orthorhombic SrCaC2As4 [Pmmm, No. 47], point defect Na_Sr, 1-in-4 replacement
functional: LDA
length of lattice vector a: 5.234 Å
cell length b: 5.306 Å
c lattice constant: 6.939 Å
average distance from the dopant site to its 2 nearest neighbors: 2.566 Å
relative change in volume per atom: -2.042 %

Cd2STe [P-4m2]
functional: PBE
length of lattice vector a: 4.429 Å
c lattice constant: 6.238 Å

hexagonal Hf5Ga3 [P6_3/mcm, No. 193], point defect Nb_Hf (15-fold site), 5% Nb doping
functional: PBE
length of lattice vector a: 8.014 Å
c lattice constant: 5.686 Å
average distance from the dopant site to its 15 nearest neighbors: 3.225 Å
relative change in volume per atom: -0.741 %

tetragonal La2Pd2Cd [P4/mbm, No. 127]
functional: PBEsol
length of lattice vector a: 7.749 Å
c lattice constant: 3.952 Å

monoclinic ordered Zr0.25Ti0.75Si [Pm, No. 6]
functional: PBE
length of lattice vector a: 5.100 Å
cell length b: 3.687 Å
c lattice constant: 6.674 Å
cell angle beta (conventional cell): 90.61 degrees

orthorhombic HfGeSi [F222, No. 22]
functional: PBEsol
length of lattice vector a: 5.079 Å
mass density: 9.393 g/cc
mean distance to the closest neighbouring atom: 2.660 Å
average distance from Hf to its 10 nearest neighbors: 2.825 Å

monoclinic InSb3Se3Te3 [Cm, No. 8]
functional: PBE+D3(BJ)
length of lattice vector a: 19.38 Å
cell length b: 4.161 Å
c lattice constant: 7.130 Å
mass density: 6.405 g/cc
mean distance to the closest neighbouring atom: 2.859 Å
cell angle beta (conventional cell): 97.29 degrees

monoclinic Si2GeO6 [C2, No. 5], point defect Ga_Si, 1-in-8 replacement
functional: PBE
length of lattice vector a: 8.865 Å
cell length b: 5.051 Å
c lattice constant: 5.592 Å
average distance from the dopant site to its 4 nearest neighbors: 1.836 Å
relative change in volume per atom: 2.060 %

CuAuSn, (001) film, about 13 Å thick ({001} on the underlying tetragonal axes)
functional: PBEsol
length of lattice vector a: 4.079 Å
mean distance to the closest neighbouring atom: 2.703 Å
height difference Δz between the highest and lowest atoms: 10.46 Å

trigonal HgTe [P3m1, No. 156]
functional: PBEsol
length of lattice vector a: 4.608 Å
c lattice constant: 7.572 Å

InGa3Al2P6 [P3m1], Si substituting for Ga (site 2 of 3), 11.1% Si
functional: PBE
length of lattice vector a: 3.935 Å
c lattice constant: 19.40 Å
average distance from the dopant site to its 4 nearest neighbors: 2.308 Å
relative change in volume per atom: -0.238 %

gamma-CuBr [F-43m]
functional: PBEsol
length of lattice vector a: 5.609 Å
experiment: a = 5.691 Å (sphalerite, 298 K)

orthorhombic HfTaSi [Ima2, No. 46]
functional: PBEsol
length of lattice vector a: 5.108 Å
cell length b: 6.302 Å
c lattice constant: 6.291 Å
mass density: 12.71 g/cc
mean distance to the closest neighbouring atom: 2.639 Å
shortest interatomic contact: 2.554 Å

trigonal CoAgCu [P3m1, No. 156], point defect Ru_Co, 1-in-9 replacement
functional: PBEsol
remark: not the ground state
length of lattice vector a: 2.642 Å
c lattice constant: 6.504 Å
average distance from the dopant site to its 12 nearest neighbors: 2.649 Å
relative change in volume per atom: 0.854 %

orthorhombic NbW2Mo2 [Fmm2, No. 42]
functional: PBEsol
length of lattice vector a: 3.159 Å
cell length b: 4.472 Å
c lattice constant: 22.39 Å
mass density: 13.70 g/cc
mean distance to the closest neighbouring atom: 2.713 Å
shortest interatomic contact: 2.704 Å

orthorhombic HfTa2Si6 [C222, No. 21]
functional: r2SCAN
length of lattice vector a: 4.846 Å
cell length b: 8.333 Å
c lattice constant: 6.637 Å
mass density: 8.785 g/cc
mean distance to the closest neighbouring atom: 2.587 Å
shortest interatomic contact: 2.559 Å

orthorhombic In2AlBAs4 [Pmm2, No. 25]
functional: r2SCAN
length of lattice vector a: 3.968 Å
cell length b: 7.971 Å
c lattice constant: 5.793 Å
mass density: 5.140 g/cc
mean distance to the closest neighbouring atom: 2.333 Å
mean As NN distance: 2.235 Å

MoSeTe, two-dimensional crystal
functional: r2SCAN
length of lattice vector a: 3.439 Å
mean distance to the closest neighbouring atom: 2.605 Å
height difference Δz between the highest and lowest atoms: 3.450 Å
average distance from Se to its 3 nearest neighbors: 2.551 Å

rhombohedral ordered Ge0.1Si0.9 [R3m, No. 160]
functional: PBEsol
length of lattice vector a: 3.861 Å
c lattice constant: 47.18 Å

TaCr2 [P63/mmc]
functional: PBEsol
length of lattice vector a: 4.837 Å
c lattice constant: 7.960 Å
mass density: 11.74 g/cc
mean distance to the closest neighbouring atom: 2.534 Å
shortest interatomic contact: 2.371 Å
experiment: a = 4.93, c = 8.07 Å (C14), density = 11.2 g/cm³ (C14)

Re3Ni [P63/mmc]
functional: PBE
length of lattice vector a: 5.407 Å
c lattice constant: 4.368 Å
mass density: 18.54 g/cc
mean distance to the closest neighbouring atom: 2.684 Å
shortest interatomic contact: 2.682 Å

tetragonal Zr2CrB2 [P4/mbm, No. 127]
functional: PBE
remark: not the ground state
length of lattice vector a: 6.208 Å
c lattice constant: 3.409 Å

C15 HfV2 [Fd-3m], Ti substituting for V, 1 in 16
functional: PBE
length of lattice vector a: 7.349 Å
average distance from the dopant site to its 6 nearest neighbors: 2.731 Å
relative change in volume per atom: 1.227 %

hexagonal WN [P6_3/mmc, No. 194], point defect Sb_W (site 2 of 2), 1-in-16 replacement
functional: r2SCAN
length of lattice vector a: 2.851 Å
c lattice constant: 11.80 Å
average distance from the dopant site to its 6 nearest neighbors: 2.422 Å
relative change in volume per atom: 2.755 %

rhombohedral Hf2CO [R-3m, No. 166], point defect N_O, 25% N doping
functional: PBE
length of lattice vector a: 3.254 Å
c lattice constant: 16.02 Å
average distance from the dopant site to its 6 nearest neighbors: 2.320 Å
relative change in volume per atom: -0.511 %

trigonal HfTe2 [P-3m1, No. 164], point defect Ti_Hf, 1-in-9 replacement
functional: PBE+D3(BJ)
length of lattice vector a: 3.858 Å
c lattice constant: 6.540 Å
average distance from the dopant site to its 6 nearest neighbors: 2.798 Å
relative change in volume per atom: -1.349 %

rhombohedral ordered Mg0.5Zn0.5Te [R3m, No. 160]
functional: r2SCAN
length of lattice vector a: 4.435 Å
c lattice constant: 43.82 Å

CoCu5 [P2/m]
functional: PBEsol
length of lattice vector a: 4.384 Å
cell length b: 2.473 Å
c lattice constant: 6.179 Å
mass density: 9.338 g/cc
mean distance to the closest neighbouring atom: 2.473 Å
cell angle beta (conventional cell): 90.37 degrees

rhombohedral Zn2SnSiO6 [R3, No. 146]
functional: r2SCAN
length of lattice vector a: 5.061 Å
c lattice constant: 13.70 Å

triclinic SiGe2N4 [P1, No. 1], point defect Al_Ge (site 6 of 8), 1-in-8 replacement
functional: PBEsol
length of lattice vector a: 5.854 Å
cell length b: 8.094 Å
c lattice constant: 8.128 Å
average distance from the dopant site to its 4 nearest neighbors: 1.855 Å
relative change in volume per atom: 0.265 %

monoclinic ordered Ga0.25Al0.75As [C2/m, No. 12], (11-20) biaxial strain, ε∥ = -1.2%
functional: PBEsol
length of lattice vector a: 6.411 Å
cell length b: 3.780 Å
c lattice constant: 11.95 Å

TiSi2, (100)-oriented film, slab thickness of about 7 Å
functional: PBEsol
length of lattice vector a: 5.906 Å
cell length b: 5.906 Å
mean distance to the closest neighbouring atom: 2.456 Å
height difference Δz between the highest and lowest atoms: 5.894 Å